Relaxed structures from a DFT study of S on P's site at the In core of the Lomer edge dislocation in InP (F-43m)

They can include metastable forms and reference structures, such as a clean host or a free molecule. Learned potentials proposed many of the starting structures, and made any amorphous part.

The defect in the dipole's cell (In280P279S, charge +2, net moment 1 μB), relaxed in r2SCAN:
560
Lattice="20.6708 -20.9767 -2.0937 20.6722 20.9767 2.0832 0 0 16.707" pbc="T T T"
In 20.702 -18.76 -0.006
P 22.861 -17.255 -0.007
P 18.729 -17.208 -0.006
In 21.263 -12.771 -0.006
In 25.399 -12.8 -0.005
In 17.212 -12.651 -0.005
In 13.135 -12.458 -0.003
P 23.348 -11.262 -0.006
P 27.553 -11.341 -0.007
P 19.281 -11.2 -0.005
P 11.022 -11.107 -0.001
P 15.233 -11.104 -0.005
In 8.943 -6.956 0
In 13.094 -6.922 -0.005
In 17.194 -6.837 -0.004
In 21.205 -6.742 -0.006
In 25.359 -6.733 -0.007
In 29.583 -6.646 -0.008
In 33.805 -6.646 -0.009
P 11 -5.547 0.012
P 6.953 -5.435 0.01
P 15.108 -5.438 -0.001
P 19.124 -5.228 -0.005
P 23.236 -5.224 -0.006
P 27.415 -5.173 -0.007
P 35.975 -5.172 -0.009
P 31.695 -5.057 -0.008
In 12.437 -1.247 -0.002
In 1.563 -0.763 0.002
In 5.713 -0.838 0.015
In 16.332 -0.836 -0.001
In 20.482 -0.765 -0.005
In 24.688 -0.735 -0.006
In 38.7 -0.734 -0.01
In 28.969 -0.647 -0.008
In 34.419 -0.647 -0.009
In 9.701 -1.162 0.059
P 20.23 -20.204 2.083
In 23.125 -15.779 2.082
In 19.004 -15.743 2.083
P 25.287 -14.316 2.081
P 21.112 -14.248 2.082
P 17.118 -14.082 2.084
In 19.298 -9.755 2.084
In 23.366 -9.76 2.083
In 27.549 -9.79 2.081
In 11.025 -9.708 2.086
In 15.223 -9.702 2.079
P 8.917 -8.347 2.087
P 13.121 -8.332 2.076
P 17.269 -8.253 2.086
P 25.451 -8.253 2.082
P 21.314 -8.219 2.083
P 29.621 -8.2 2.081
In 11.019 -4.133 2.098
In 7.044 -4.008 2.098
In 14.999 -4.017 2.085
In 18.907 -3.766 2.083
In 23.02 -3.738 2.082
In 27.264 -3.66 2.081
In 36.123 -3.66 2.079
In 31.694 -3.507 2.08
P 9.069 -2.585 2.075
P 12.971 -2.593 2.089
P 5.244 -2.276 2.093
P 16.794 -2.276 2.083
P 20.883 -2.218 2.083
P 25.047 -2.205 2.082
P 38.34 -2.204 2.078
P 29.365 -2.115 2.081
P 34.023 -2.114 2.079
In 8.511 2.022 2.081
In 13.536 2.026 2.082
In 4.211 2.19 2.087
In 17.835 2.191 2.083
In 22.013 2.215 2.082
In 26.104 2.249 2.082
In 37.285 2.25 2.078
In 29.918 2.757 2.081
In 33.471 2.757 2.079
P 11.02 3.218 2.083
P 6.466 3.611 2.079
P 15.582 3.616 2.082
P 19.856 3.723 2.083
P 23.987 3.766 2.082
P 27.81 4.069 2.081
P 35.578 4.07 2.079
P 31.694 4.471 2.08
In 8.945 8.025 2.086
In 13.101 8.024 2.084
In 17.318 8.177 2.085
In 21.454 8.205 2.083
In 25.501 8.318 2.082
In 29.583 8.517 2.081
P 11.023 9.616 2.085
P 15.163 9.635 2.084
P 19.369 9.716 2.084
P 23.436 9.778 2.082
P 27.48 9.864 2.083
In 25.526 14.145 2.079
In 17.359 14.243 2.084
In 21.513 14.235 2.082
P 19.483 15.755 2.083
P 23.596 15.752 2.082
In 9.657 -1.192 4.141
In 12.392 -1.192 4.143
In 20.704 -18.759 4.17
P 22.864 -17.255 4.171
P 18.73 -17.208 4.172
In 21.264 -12.773 4.171
In 25.401 -12.804 4.17
In 17.21 -12.649 4.171
In 13.135 -12.456 4.173
P 23.35 -11.264 4.17
P 27.554 -11.343 4.169
P 19.282 -11.201 4.172
P 11.023 -11.105 4.174
P 15.232 -11.1 4.169
In 8.937 -6.944 4.17
In 13.109 -6.94 4.168
In 17.194 -6.833 4.174
In 21.205 -6.742 4.171
In 25.359 -6.733 4.17
In 29.583 -6.646 4.169
In 33.804 -6.646 4.168
P 11.02 -5.579 4.151
P 6.939 -5.434 4.177
P 15.107 -5.433 4.174
P 19.125 -5.226 4.172
P 23.236 -5.223 4.171
P 27.414 -5.172 4.17
P 35.973 -5.172 4.168
P 31.694 -5.057 4.168
In 1.562 -0.762 4.176
In 5.716 -0.834 4.174
In 16.33 -0.838 4.167
In 20.481 -0.763 4.17
In 24.688 -0.734 4.17
In 38.699 -0.733 4.166
In 28.969 -0.647 4.169
In 34.419 -0.647 4.168
P 7.932 0.627 4.171
P 14.114 0.628 4.17
P 3.751 0.744 4.176
P 18.293 0.744 4.171
P 22.485 0.771 4.171
P 26.7 0.829 4.17
P 36.688 0.83 4.167
P 30.578 1.376 4.169
P 32.811 1.377 4.168
In 11.022 4.828 4.166
In 6.663 5.106 4.174
In 15.386 5.11 4.173
In 19.592 5.198 4.171
In 23.711 5.23 4.171
In 27.696 5.501 4.17
In 35.693 5.502 4.168
In 31.695 5.821 4.169
P 8.921 6.453 4.173
P 13.124 6.453 4.172
P 17.432 6.665 4.173
P 21.606 6.73 4.171
P 25.596 6.891 4.171
P 29.588 7.13 4.17
P 33.8 7.131 4.169
In 11.023 11.18 4.174
In 15.167 11.186 4.173
In 19.352 11.218 4.172
In 23.421 11.225 4.169
In 27.487 11.264 4.169
P 17.267 12.724 4.173
P 25.452 12.73 4.168
P 13.096 12.776 4.173
P 21.405 12.76 4.171
In 19.694 17.239 4.172
In 23.803 17.211 4.174
P 21.831 18.76 4.172
In 11.023 -4.199 6.238
P 9.104 -2.61 6.208
P 12.942 -2.611 6.207
In 8.531 2.028 6.25
In 13.521 2.027 6.247
P 20.238 -20.204 6.26
In 23.126 -15.779 6.259
In 19.004 -15.742 6.26
P 25.287 -14.315 6.26
P 21.112 -14.248 6.26
P 17.118 -14.08 6.261
In 19.299 -9.756 6.26
In 23.367 -9.76 6.258
In 27.549 -9.79 6.257
In 11.023 -9.705 6.26
In 15.225 -9.705 6.26
P 8.918 -8.34 6.26
P 13.124 -8.335 6.259
P 17.269 -8.253 6.261
P 25.451 -8.253 6.258
P 21.314 -8.22 6.259
P 29.621 -8.2 6.257
In 7.044 -4.019 6.266
In 15.004 -4.02 6.263
In 18.902 -3.765 6.26
In 23.016 -3.738 6.259
In 27.262 -3.66 6.258
In 36.125 -3.66 6.256
In 31.693 -3.507 6.257
P 5.261 -2.268 6.265
P 16.785 -2.267 6.261
P 20.876 -2.216 6.259
P 25.043 -2.205 6.259
P 38.343 -2.204 6.255
P 29.363 -2.115 6.258
P 34.024 -2.114 6.256
In 4.217 2.194 6.259
In 17.829 2.193 6.255
In 22.01 2.215 6.258
In 26.103 2.249 6.258
In 37.285 2.251 6.255
In 29.918 2.757 6.258
In 33.471 2.757 6.256
P 11.023 3.229 6.257
P 6.475 3.609 6.267
P 15.573 3.611 6.265
P 19.853 3.722 6.26
P 23.985 3.766 6.26
P 27.81 4.069 6.258
P 35.578 4.07 6.257
P 31.694 4.471 6.257
In 8.946 8.023 6.262
In 13.099 8.023 6.261
In 17.317 8.177 6.26
In 21.454 8.206 6.259
In 25.503 8.322 6.259
In 29.583 8.52 6.257
P 11.023 9.615 6.262
P 15.162 9.634 6.261
P 19.369 9.715 6.26
P 23.436 9.779 6.257
P 27.481 9.87 6.258
In 25.523 14.145 6.261
In 17.357 14.243 6.261
In 21.51 14.235 6.261
P 23.591 15.75 6.261
P 19.48 15.754 6.261
In 20.705 -18.759 8.348
P 22.865 -17.256 8.348
P 18.731 -17.208 8.348
In 21.263 -12.772 8.348
In 25.399 -12.799 8.346
In 17.209 -12.649 8.35
In 13.134 -12.456 8.349
P 23.348 -11.262 8.347
P 27.554 -11.341 8.346
P 19.281 -11.201 8.348
P 11.022 -11.103 8.349
In 8.942 -6.946 8.348
In 13.103 -6.941 8.348
In 17.195 -6.835 8.348
In 21.204 -6.742 8.347
In 25.358 -6.733 8.346
In 29.582 -6.646 8.345
In 33.804 -6.646 8.345
P 11.02 -5.566 8.344
P 6.941 -5.437 8.349
P 15.104 -5.435 8.348
P 19.123 -5.226 8.348
P 23.234 -5.223 8.347
P 27.413 -5.172 8.346
P 35.973 -5.172 8.344
P 31.694 -5.057 8.345
In 9.534 -1.362 8.348
In 12.512 -1.358 8.341
In 5.726 -0.83 8.347
In 16.321 -0.833 8.348
In 20.473 -0.765 8.348
In 24.684 -0.734 8.347
In 38.703 -0.733 8.343
In 28.967 -0.647 8.346
In 34.42 -0.647 8.345
P 14.053 0.617 8.349
P 18.28 0.75 8.348
P 22.477 0.77 8.348
P 26.697 0.828 8.347
P 36.691 0.83 8.344
P 30.578 1.376 8.346
P 32.811 1.377 8.345
In 11.022 4.828 8.35
In 15.385 5.113 8.35
In 19.592 5.199 8.348
In 23.711 5.231 8.348
In 27.696 5.502 8.346
In 35.693 5.503 8.345
In 31.695 5.822 8.345
P 17.432 6.666 8.35
P 21.606 6.731 8.348
P 25.597 6.892 8.347
P 29.589 7.132 8.345
P 33.8 7.132 8.344
In 15.166 11.186 8.349
In 19.349 11.217 8.349
In 23.417 11.221 8.348
In 27.49 11.268 8.346
P 17.265 12.724 8.349
P 25.447 12.724 8.347
P 13.095 12.776 8.35
P 21.402 12.757 8.348
In 19.699 17.239 8.348
In 23.814 17.214 8.348
P 21.839 18.761 8.348
P 15.231 -11.1 8.351
In 1.571 -0.763 8.352
P 7.995 0.616 8.352
P 3.765 0.75 8.352
In 6.664 5.11 8.354
P 8.922 6.454 8.352
P 13.123 6.454 8.351
In 11.023 11.18 8.35
P 20.232 -20.204 10.437
In 23.125 -15.778 10.436
In 19.004 -15.743 10.437
P 25.285 -14.311 10.434
P 21.111 -14.248 10.436
P 17.118 -14.081 10.438
In 19.298 -9.755 10.436
In 23.365 -9.758 10.435
In 27.549 -9.789 10.434
In 11.025 -9.71 10.438
In 15.221 -9.701 10.44
P 8.919 -8.344 10.435
P 13.118 -8.329 10.443
P 17.268 -8.253 10.436
P 25.45 -8.252 10.435
P 21.312 -8.218 10.436
P 29.621 -8.2 10.434
In 11.017 -4.199 10.441
In 7.033 -4.017 10.425
In 15.006 -4.023 10.433
In 18.901 -3.766 10.436
In 23.016 -3.738 10.435
In 27.261 -3.66 10.434
In 36.125 -3.66 10.432
In 31.693 -3.507 10.433
P 5.253 -2.269 10.432
P 16.783 -2.268 10.435
P 20.875 -2.217 10.436
P 25.043 -2.205 10.435
P 38.343 -2.204 10.431
P 29.363 -2.115 10.434
P 34.024 -2.114 10.433
In 13.518 2.026 10.448
In 4.217 2.192 10.445
In 17.828 2.193 10.44
In 22.01 2.215 10.437
In 26.103 2.249 10.435
In 37.286 2.251 10.432
In 29.918 2.757 10.434
In 33.471 2.757 10.433
P 11.021 3.227 10.446
P 6.478 3.604 10.443
P 15.571 3.61 10.435
P 19.852 3.722 10.436
P 23.985 3.766 10.435
P 27.81 4.069 10.434
P 35.578 4.07 10.433
P 31.694 4.471 10.433
In 8.946 8.026 10.44
In 13.1 8.024 10.439
In 17.318 8.178 10.438
In 21.454 8.206 10.437
In 25.503 8.322 10.435
In 29.584 8.52 10.434
P 11.023 9.617 10.439
P 15.163 9.635 10.438
P 19.369 9.716 10.438
P 23.436 9.779 10.437
P 27.482 9.869 10.434
In 25.521 14.142 10.434
In 17.358 14.243 10.437
In 21.51 14.234 10.436
P 19.481 15.754 10.436
P 23.592 15.75 10.434
P 9.094 -2.614 10.494
P 12.94 -2.618 10.479
In 8.529 2.021 10.454
In 20.703 -18.759 12.525
P 22.862 -17.255 12.524
P 18.729 -17.208 12.525
In 21.263 -12.772 12.524
In 25.399 -12.799 12.522
In 17.21 -12.649 12.526
In 13.135 -12.458 12.526
P 23.347 -11.262 12.523
P 27.553 -11.341 12.523
P 19.281 -11.2 12.525
P 11.022 -11.106 12.527
P 15.231 -11.101 12.528
In 8.936 -6.97 12.533
In 13.101 -6.936 12.534
In 17.192 -6.835 12.524
In 21.203 -6.741 12.524
In 25.357 -6.733 12.523
In 29.583 -6.646 12.523
In 33.806 -6.646 12.522
P 11 -5.571 12.539
P 6.957 -5.433 12.518
P 15.103 -5.434 12.524
P 19.121 -5.226 12.525
P 23.234 -5.223 12.524
P 27.414 -5.172 12.523
P 35.976 -5.172 12.521
P 31.695 -5.057 12.522
In 9.703 -1.143 12.499
In 1.563 -0.762 12.528
In 5.71 -0.839 12.519
In 16.335 -0.837 12.529
In 20.481 -0.764 12.526
In 24.687 -0.735 12.524
In 38.701 -0.733 12.52
In 28.969 -0.647 12.523
In 34.42 -0.647 12.521
P 14.112 0.628 12.53
P 3.753 0.744 12.532
P 18.294 0.747 12.526
P 22.484 0.771 12.524
P 26.7 0.828 12.523
P 36.689 0.83 12.52
P 30.578 1.376 12.522
P 32.811 1.377 12.521
In 11.022 4.832 12.533
In 6.661 5.115 12.527
In 15.386 5.111 12.525
In 19.592 5.198 12.525
In 23.711 5.23 12.524
In 27.696 5.501 12.522
In 35.693 5.503 12.521
In 31.695 5.821 12.522
P 8.921 6.457 12.528
P 13.124 6.455 12.528
P 17.432 6.665 12.524
P 21.606 6.729 12.524
P 25.597 6.891 12.523
P 29.589 7.131 12.522
P 33.8 7.132 12.521
In 11.023 11.181 12.528
In 15.168 11.187 12.527
In 19.352 11.218 12.526
In 23.421 11.224 12.526
In 27.489 11.265 12.522
P 17.268 12.725 12.526
P 25.453 12.729 12.526
P 13.096 12.777 12.527
P 21.406 12.76 12.525
In 19.698 17.239 12.524
In 23.808 17.21 12.521
P 21.838 18.762 12.523
In 12.433 -1.225 12.558
P 7.929 0.613 12.55
P 20.231 -20.205 14.613
In 23.124 -15.778 14.613
In 19.004 -15.743 14.613
P 25.282 -14.308 14.612
P 21.11 -14.247 14.613
P 17.118 -14.082 14.614
In 19.298 -9.755 14.613
In 23.366 -9.759 14.612
In 27.549 -9.789 14.611
In 11.027 -9.713 14.617
In 15.223 -9.702 14.617
P 8.917 -8.353 14.622
P 13.12 -8.332 14.621
P 17.268 -8.252 14.613
P 25.45 -8.252 14.611
P 21.313 -8.219 14.613
P 29.621 -8.2 14.611
In 11.078 -4.195 14.623
In 7.012 -4.059 14.62
In 15.007 -4.028 14.618
In 18.903 -3.766 14.615
In 23.018 -3.739 14.613
In 27.263 -3.66 14.612
In 36.129 -3.66 14.609
In 31.695 -3.508 14.61
S 9.09 -2.613 14.617
P 12.966 -2.601 14.62
P 5.288 -2.268 14.619
P 16.786 -2.273 14.616
P 20.879 -2.218 14.614
P 25.045 -2.205 14.612
P 38.349 -2.205 14.609
P 29.365 -2.115 14.611
P 34.027 -2.115 14.61
In 8.518 2.045 14.622
In 13.536 2.028 14.62
In 4.213 2.192 14.62
In 17.835 2.192 14.616
In 22.013 2.215 14.613
In 26.104 2.249 14.612
In 37.285 2.251 14.609
In 29.918 2.756 14.611
In 33.471 2.757 14.61
P 11.023 3.224 14.617
P 6.463 3.619 14.617
P 15.582 3.617 14.615
P 19.856 3.723 14.614
P 23.987 3.766 14.612
P 27.811 4.069 14.611
P 35.578 4.07 14.609
P 31.694 4.471 14.61
In 8.945 8.027 14.617
In 13.101 8.024 14.616
In 17.318 8.177 14.613
In 21.454 8.205 14.613
In 25.503 8.321 14.611
In 29.583 8.518 14.611
P 11.023 9.616 14.616
P 15.163 9.635 14.615
P 19.37 9.715 14.613
P 23.436 9.777 14.612
P 27.482 9.868 14.61
In 25.526 14.146 14.614
In 17.36 14.244 14.615
In 21.515 14.236 14.614
P 19.485 15.755 14.614
P 23.598 15.754 14.613
P 7.935 0.609 16.687
P 14.106 0.622 16.702
P 3.753 0.743 16.705
P 18.294 0.745 16.702
P 22.485 0.77 16.701
P 26.701 0.828 16.7
P 36.688 0.83 16.697
P 30.578 1.376 16.699
P 32.811 1.377 16.698
In 11.022 4.827 16.707
In 6.658 5.119 16.705
In 15.389 5.116 16.703
In 19.593 5.198 16.702
In 23.711 5.23 16.701
In 27.696 5.501 16.699
In 35.693 5.503 16.698
In 31.695 5.821 16.699
P 8.921 6.455 16.704
P 13.124 6.453 16.704
P 17.435 6.669 16.702
P 21.607 6.73 16.702
P 25.597 6.891 16.7
P 29.589 7.13 16.699
P 33.8 7.131 16.698
In 11.023 11.18 16.704
In 15.168 11.186 16.703
In 19.351 11.217 16.702
In 23.419 11.222 16.7
In 27.485 11.259 16.702
P 17.267 12.724 16.703
P 25.451 12.726 16.7
P 13.096 12.776 16.704
P 21.404 12.758 16.701
In 19.707 17.239 16.702
In 23.826 17.213 16.702
P 21.851 18.76 16.701
